Compound  Space group  Functional  Remark  Result  measured
AlNi4U  Cmmm  r²SCAN  -  largest atom-resolved magnetic moment 1.81 Bohr magnetons; saturation magnetic polarisation J_s 0.00 T; abs(P(E_F)) 0.0 %; min(E_non-FM) − E_FM -21 meV per magnetic atom  -
VCrK2Cl6  I4/m  r2SCAN+U  -  largest atom-resolved magnetic moment 3.45 Bohr magnetons; saturation magnetic polarisation J_s 0.00 T; min(E_non-FM) − E_FM -3 meV per magnetic atom  -
BaCrO3  P63/mmc  r2SCAN+rVV10  the magnetic order is undecided  largest atom-resolved magnetic moment 1.67 Bohr magnetons; saturation magnetic polarisation J_s 0.35 T; abs(P(E_F)) 100 %; min(E_non-FM) − E_FM 4 meV per magnetic atom  -
Li4FeCr3O8  P-4m2  PBE+U  -  largest atom-resolved magnetic moment 3.84 Bohr magnetons; saturation magnetic polarisation J_s 0.00 T; min(E_non-FM) − E_FM -94 meV per magnetic atom  -
Fe7As  I4/mmm  r²SCAN  -  largest atom-resolved magnetic moment 2.86 Bohr magnetons; saturation magnetic polarisation J_s 2.25 T; abs(P(E_F)) 37 %; min(E_non-FM) − E_FM 124 meV per magnetic atom  -
manganese silicon diphosphide (MnSiP2)  I-42d  GGA-PBE  -  largest atom-resolved magnetic moment 3.50 Bohr magnetons; saturation magnetic polarisation J_s 0.00 T; min(E_non-FM) − E_FM -341 meV per magnetic atom  -
neodymium ferrite (NdFeO3)  Pnma  HSE  4f moments left out  largest atom-resolved magnetic moment 3.98 Bohr magnetons; saturation magnetic polarisation J_s 0.00 T; min(E_non-FM) − E_FM -206 meV per magnetic atom  ordered moment = 4.57 μB (for Fe, 43 K), saturation magnetisation = 0.00616 T (orthoferrite (perovskite), 298 K, weak net moment of canted antiferromagnet)
dilithium manganese silicate (Li2MnSiO4)  Cmc21  GGA-PBE  -  largest atom-resolved magnetic moment 3.89 Bohr magnetons; saturation magnetic polarisation J_s 0.00 T; min(E_non-FM) − E_FM -12 meV per magnetic atom  -